Crystal, Space group, Method, Magnitude of C_Q(Ru) [MHz], Highest pure quadrupole resonance frequency of ruthenium [MHz]
Mn4CoRu, "Cmmm, no. 65", r2SCAN, 18.6, 5.13